Calculated properties

formula  symmetry  system  theory  remark  result
Li3Cu2O4  C2/m, #12  -  DFT (PBEsol)  -  DOS near EF (about ±0.4 eV) 0.309 states/eV per atom; highest spin magnetic moment among all atomic sites 0.258 Bohr magnetons
Sc3C2Sb  P6_3/mmc, #194  neutral vacant Sb site, 36-atom cell  MS-B86bl  doubtful: the average over energy may be far from the value at the Fermi level itself, and can even change the other way  DOS near EF (about ±0.4 eV) 0.505 states/eV per atom
PdNiGe  P4/nmm, #129  Pb atom occupying a Pd lattice site, 1 in 8  DFT-LDA  -  DOS near EF (about ±0.4 eV) 0.405 states/eV per atom
Zr5Sn3S  P6_3/mcm, #193  neutral vacant Zr site (17-fold site), 36-atom cell  OFR2  -  DOS near EF (about ±0.4 eV) 0.511 states/eV per atom
Mg2Y2Cu  C2/c, #15  neutral Cu on the Y site, 30-atom cell  HISS  -  DOS near EF (about ±0.4 eV) 0.595 states/eV per atom
1T-TiSe2  P-3m1, #164  Sn atom occupying a Se lattice site, 1 in 18  DFT-LDA  -  DOS near EF (about ±0.4 eV) 0.556 states/eV per atom
Nb4C2SiSn  P-6m2, #187  neutral Nb on the Si site, 32-atom cell  r2SCAN+SOC  -  DOS near EF (about ±0.4 eV) 0.486 states/eV per atom
Ni3Zn3Ga  R-3m, #166  -  r2SCAN+SOC  -  DOS near EF (about ±0.4 eV) 0.429 states/eV per atom
Sc2BiO2  I4/mmm, #139  -  DFT (PBEsol)  -  DOS near EF (about ±0.4 eV) 0.127 states/eV per atom
VPt3S3Se5  Cm, #8  N atom occupying a S lattice site (site 1 of 3), 16.7% N  r2SCAN+D3(BJ)  -  DOS near EF (about ±0.4 eV) 0.236 states/eV per atom; spin polarization ratio near the Fermi energy 36.71 %; net spin magnetisation per cell 1.446 Bohr magnetons; highest spin magnetic moment among all atomic sites 1.083 Bohr magnetons
A15 V3Sn  -  -  WC  -  DOS near EF (about ±0.4 eV) 1.404 states/eV per atom
Sc3Cu2Ga3  Cmcm, #63  Ge atom occupying a Ga lattice site (10-fold site), 1 in 18  DFT-LDA  -  DOS near EF (about ±0.4 eV) 0.677 states/eV per atom
Cu2Al3  P-3m1, #164  Bi atom occupying an Al lattice site (11-fold site), 1 in 18  hybrid DFT (HSE06)  -  DOS near EF (about ±0.4 eV) 0.238 states/eV per atom
Zr2Ta3Ge4  P2_1/c, #14  -  BEEF-vdW  -  DOS near EF (about ±0.4 eV) 0.372 states/eV per atom
Rh4ZnGe2  P4/mmm  In substituting for Zn, 1 in 4  BEEF-vdW  -  DOS near EF (about ±0.4 eV) 0.338 states/eV per atom
Sr15CaSb4As4  Imm2  -  HSE12  -  DOS near EF (about ±0.4 eV) 0.386 states/eV per atom
TaPt  P4/nmm, #129  neutral Pt on the Ta site, 32-atom cell  DFT (PBEsol)  -  DOS near EF (about ±0.4 eV) 0.600 states/eV per atom
Pt6Cu5As  Immm, #71  neutral vacant Pt site (next to 1 As, 7 Cu and 4 Pt), 36-atom cell  DFT (r2SCAN)  -  DOS near EF (about ±0.4 eV) 0.446 states/eV per atom
Co2PdNi  P-6m2, #187  -  DFT (PBEsol)  -  DOS near EF (about ±0.4 eV) 1.098 states/eV per atom; spin polarization ratio near the Fermi energy -62.00 %; highest spin magnetic moment among all atomic sites 1.792 Bohr magnetons
Ag5Al6  C2/m, #12  Cd atom occupying an Al lattice site (next to 2 Ag and 10 Al), 1 in 18  DFT (r2SCAN)  -  DOS near EF (about ±0.4 eV) 0.289 states/eV per atom
L12 TiAl3  Pm-3m  Mg substituting for Ti, 1 in 8  DFT (r2SCAN)  -  DOS near EF (about ±0.4 eV) 0.496 states/eV per atom
ScRhGa5  P4/mmm  Au substituting for Rh, 1 in 4  hybrid DFT (HSE06)  -  DOS near EF (about ±0.4 eV) 0.255 states/eV per atom
Ti3CoS6  R-3, #148  neutral vacant S site, 30-atom cell  GFN1-xTB (tight binding)  doubtful: it relaxed to a cell whose proportions differ from the given one's by over 8%  DOS near EF (about ±0.4 eV) 1.904 states/eV per atom
Y4SiSeS2  P2/m  neutral S vacancy (site 2 of 2), 32-atom cell  hybrid DFT (HSE06)  -  DOS near EF (about ±0.4 eV) 0.296 states/eV per atom
MgYSn2  I-42m  neutral Y-on-Mg antisite, 32-atom cell  BLYP  -  DOS near EF (about ±0.4 eV) 0.319 states/eV per atom
ScMoB2  Amm2, #38  neutral vacant Mo site, 28-atom cell  DFT (PBEsol)  -  DOS near EF (about ±0.4 eV) 0.509 states/eV per atom
Ti6Mo2SiC3  C2, #5  neutral Si on the C site (next to 1 Mo and 5 Ti), 24-atom cell  OFR2  -  DOS near EF (about ±0.4 eV) 0.678 states/eV per atom
YNi4Zn8  C2/m  -  HSEsol  -  DOS near EF (about ±0.4 eV) 0.381 states/eV per atom
B11 TiAu  P4/nmm  Cd substituting for Au, 1 in 16  DFT (PBEsol)  -  DOS near EF (about ±0.4 eV) 0.587 states/eV per atom
NbW4Mo  C2/m, #12  Ta atom occupying a W lattice site (next to 2 Mo, 1 Nb and 5 W), 1 in 24  DFT (r2SCAN)  doubtful  DOS near EF (about ±0.4 eV) 0.426 states/eV per atom
osbornite (TiN)  -  Lu atom occupying a Ti lattice site, 1 in 16  optB88-vdW  -  DOS near EF (about ±0.4 eV) 0.411 states/eV per atom
NbWGeSi3  P4mm  neutral Si-on-Nb antisite, 24-atom cell  AM05  -  DOS near EF (about ±0.4 eV) 0.326 states/eV per atom